crystal & symmetry & system & method & remark & result \\
\hline
HgZn4S2Te3 & R3m & +1% biaxial strain in the (0001) plane, other dimensions held & Stillinger-Weber (force field) & - & energy relative to the unstrained cell 3.057 meV/atom; mean in-plane stress, positive in tension 1.821 GPa \\
BeCu2GeS4 & I-4 & - & PET-OMAD-S+D3(BJ) (machine-learned potential) & - & formation energy -0.6 eV/atom \\
FeCoAl & I4mm & on the lattice of FeCoGa & PBEsol & - & orbital moment of the most magnetic element 0.049 μB \\
Pd3Mn7 & C2/m & - & PET-OMat-S (machine-learned potential) & without LO-TO splitting & highest zone-center phonon frequency 236 cm-1 \\
Mn6B2Si & Immm & - & r2SCAN & - & density of states within about 0.4 eV of the Fermi level 1.031 states/eV per atom \\
LiScNiSi & F-43m & - & PBEsol+DMFT & - & largest lasting moment of a d shell in the paramagnet 0.000 μB; largest instantaneous moment of a d shell 0.997 μB \\
Ti5SSe9 & P3m1 & on the lattice of Hf5SSe9 & HISS+SOC & - & calculated band gap 0.9 eV \\
ruthenium(VIII) oxide (RuO4) & C2/c & -3% biaxial strain in the (100) plane & r2SCAN+D3(BJ) & - & energy relative to the unstrained cell 4.276 meV/atom; mean in-plane stress, positive in tension -1.352 GPa \\
Fe14CoNi & I4/mmm & - & MEAM (force field) & - & volume 12 Å³/atom \\
Ge3STe2 & Cm & - & HSE06 & - & calculated band gap 0.8 eV \\
C10H6N4O4 & Fmmm & at 1.5 GPa & HSE06+D3(BJ) & - & calculated smallest direct gap 2.988 eV \\
Li2ZnSiTe4 & I-4 & - & SCAN0 & - & calculated smallest direct gap 3.565 eV \\
GaAl3B2N6 & P3m1 & at 10 GPa & LDA & - & calculated smallest direct gap 4.039 eV \\
SrIr4P3 & P4/mmm & - & BLYP & - & volume 18 Å³/atom \\
Gd2CN2O2 & P-3m1 & - & MACE-MPA-0 (machine-learned potential) & - & volume 15 Å³/atom \\
Mg2Zn3S5 & I-4m2 & - & PBEsol & - & hole mass (harmonic mean over directions) 0.489 m_e \\
Nb3Ru5Ir4 & Pmmm & on the lattice of Nb3Ru5Co4 & r2SCAN+rVV10 & - & calculated band gap 0.0 eV \\
Ta4Ga3Al & Pmm2 & +0.5% uniaxial strain along [001] & r2SCAN & - & lattice constant a 3.463 Å; lattice constant b 3.764 Å; lattice constant c 9.988 Å; density 12.24 g/cm³; mean distance to the nearest neighbour 2.529 Å; shortest distance from Ga to its first shell of neighbours 2.422 Å \\
In4C3 & R-3m & - & PBEsol & - & volume 17 Å³/atom \\
wurtzite beryllia & P63mc & -3.6% uniaxial strain along [1-100], other dimensions held & PET-OMat-S (machine-learned potential) & - & energy relative to the unstrained cell 12.16 meV/atom; uniaxial stress, positive in tension -15.84 GPa \\
Ba3SrPd4Te4 & C2 & - & HSE06 & - & calculated smallest direct gap 0.943 eV \\
Ga2Al2AsSb3 & C2 & - & LDA & - & calculated smallest direct gap 0.506 eV \\
gold(II) fluoride (AuF2) & Cmce & - & rMGGAC & doubtful: a missing or small moment may come from starting with too little spin, or none & calculated band gap 0.0 eV \\
Zr3Pd3Al2Ga & Amm2 & - & r2SCAN & - & density of states within about 0.2 eV of the Fermi level 0.372 states/eV per atom \\
Mn2Ta2CSi2 & I4/mmm & - & PBEsol & - & lowest optical phonon at the zone centre (negative if imaginary) 106.2 cm⁻¹ \\
Cd4SSe2Te & P4/mmm & - & SG4 & - & volume 23 Å³/atom \\
Ti4PAsSb2 & P2/m & - & PBEsol & - & volume 18 Å³/atom \\
Mn2Co2Pd2GaAl & P-4m2 & - & PBEsol & - & elastic constant C13 159.1 GPa; elastic constant C33 229.1 GPa; elastic constant C44 113.2 GPa; largest spin moment on one atom 3.459 μB; Poisson's ratio (Hill average) 0.327; longitudinal speed of sound in a polycrystal 5.637 km/s \\
ScRhIn5 & P4/mmm & - & SCAN & - & density of states within about 0.2 eV of the Fermi level 0.293 states/eV per atom \\
Rb3TcO4 & I-42m & +2% uniaxial strain along [100], other dimensions held & RS-DDH & - & calculated smallest direct gap 3.703 eV \\
YRu2Hg3 & P6/mmm & on the lattice of YRu2Zn3 & PBEsol+SOC & - & calculated band gap 0.0 eV \\
WRhNi2 & P4/mmm & - & v2-sregTM & - & density of states within about 0.2 eV of the Fermi level 1.338 states/eV per atom; mean Fermi velocity 2.141 10⁵ m/s \\